{"compound": "Si2BP", "space_group": "I-42d, tetragonal", "method": "r²SCAN", "distance to the next valence band [eV]": 0.00}